DFT results

TiN (100), bare, reaction MoOCl4 → MoOCl3* + Cl* at a full inhibitor layer of 3-hexyne (bound by hexyne → C6H9* + ½ H2; 2.8 per nm²), less one molecule per cell,, 1.78 nm² supercell / optB88-vdW//r2SCAN+rVV10 (remark: not checked against measurements; its electronic state is in doubt) / energy of the transition state with respect to the separated reactants -4.16 eV / activation barrier from the adsorbed state 0.54 eV / ETS(inhibited) − ETS(uninhibited), each at its best site 0.61 eV / reaction energy to the adsorbed products, relative to the separated reactants -4.34 eV
0.50 ML O/Mo(110) in the (2×1) phase (3-fold hollow sites), reaction HfCp(NMe2)3 → C11H22HfN3* + H* (by C-H scission, on the surface's metal atoms; HfCp(NMe2)3 = (cyclopentadienyl)tris(dimethylamido)hafnium), 1.12 nm² supercell / r2SCAN+rVV10 (remark: this method missed its lab check on barriers; a lower path may exist; other bonds change too) / energy of the transition state with respect to the separated reactants -1.21 eV
methyl-terminated amorphous SiO2 with residual OH (2.8 Si-CH3 and 1.4 OH per nm²), a model of SiOCH, reaction O-H* + AlHMe2 → O-AlHMe* + CH4 (AlHMe2 = hydridodimethylaluminium) at a full inhibitor layer of (dimethylamino)trimethylsilane (bound by SiMe3(NMe2) + H* → SiC3H9* + C2H7N; 0.7 per nm²), 1.45 nm² supercell / ωB97M-V//r2SCAN+rVV10 (remark: not checked against measurements; one patch of a glass that a learned potential made; the slab may have a lower form) / energy of the transition state with respect to the separated reactants 0.68 eV / activation barrier from the adsorbed state 1.59 eV / ETS(inhibited) − ETS(uninhibited), each at its best site 1.13 eV / reaction energy to the adsorbed products, relative to the separated reactants -1.62 eV / ΔE_rxn (separated reactants → separated products) -1.24 eV
clean (110) surface of tungsten, reaction Ru(EtCp)2 → C14H17Ru* + H* (by C-H scission; Ru(EtCp)2 = bis(ethylcyclopentadienyl)ruthenium) at a full inhibitor layer of aniline (bound by aniline → C6H6N* + ½ H2; 2.7 per nm²), less one molecule per cell,, 1.48 nm² supercell / optB88-vdW//r2SCAN+rVV10 (remark: not checked against measurements; a higher saddle may lie on the way; a spectator ligand has slipped on or left its metal; an unconfirmed saddle) / energy of the transition state with respect to the separated reactants -0.23 eV / activation barrier from the adsorbed state 0.95 eV / ETS(inhibited) − ETS(uninhibited), each at its best site 2.89 eV
clean (0001) surface of ruthenium, reaction Hf(NMe2)4 → C8H23HfN4* + H* (by C-H scission; Hf(NMe2)4 = tetrakis(dimethylamido)hafnium) at a full inhibitor layer of phenol (bound by phenol → C6H5O* + ½ H2; 2.5 per nm²), 1.57 nm² supercell / optB88-vdW//r2SCAN+rVV10 (remark: not checked against measurements) / energy of the transition state with respect to the separated reactants -0.08 eV / activation barrier from the adsorbed state 0.95 eV / ETS(inhibited) − ETS(uninhibited), each at its best site 2.65 eV / reaction energy to the adsorbed products, relative to the separated reactants -0.90 eV
clean (111) surface of copper, reaction Ru(C6H6)(chd) → C12H13Ru* + H* (by C-H scission; Ru(C6H6)(chd) = (benzene)(1,3-cyclohexadiene)ruthenium) at a full inhibitor layer of aniline (bound by aniline → C6H6N* + ½ H2; 5.4 per nm²), 1.48 nm² supercell / optB88-vdW//r2SCAN+rVV10 (remark: not checked against measurements; a surface atom is drawn up, over an unknown barrier; from a constrained structure, not a true saddle) / energy of the transition state with respect to the separated reactants 2.55 eV / activation barrier from the adsorbed state 3.16 eV / ETS(inhibited) − ETS(uninhibited), each at its best site 2.32 eV
a-HfO2 with 6.7 F/nm², reaction [C6H7N]* + HfCl4 → [C6H7N]·HfCl4 at a full inhibitor layer of aniline (bound by aniline → aniline*; 3.3 per nm²), less one molecule per cell,, 1.19 nm² supercell / optB88-vdW//r2SCAN+rVV10 (remark: not checked against measurements; one patch of a glass that a learned potential made; the slab has a lower form) / energy of the transition state with respect to the separated reactants -0.32 eV / activation barrier from the adsorbed state 0.95 eV / reaction energy to the adsorbed products, relative to the separated reactants -0.72 eV / ΔE_rxn (separated reactants → separated products) 0.76 eV
NiAl (110), bare, reaction Ru(dmbd)(CO)3 → C9H9O3Ru* + H* (by C-H scission; Ru(dmbd)(CO)3 = tricarbonyl(2,3-dimethylbutadiene)ruthenium), 0.92 nm² supercell / RPBE//r2SCAN+rVV10 (remark: r2SCAN+rVV10 missed its lab check on barriers; other bonds change too) / energy of the transition state with respect to the separated reactants 2.06 eV